DFT results

When an ordered alloy with Pt on 1 of 16 Mo sites in Mo (Im-3m) (neutral Mo15Pt cell of symmetry Pm-3m) is calculated with DFT (PBEsol), the mean lattice constant a (of the host's cell) is 3.131 Å.
When an ordered alloy with Ni substituting for 1 of 16 W atoms in wolfram (Im-3m, cubic) (W15Ni (Pm-3m), neutral cell) is calculated with DFT (PBEsol), the mean lattice constant a (of the host's cell) is 3.137 Å.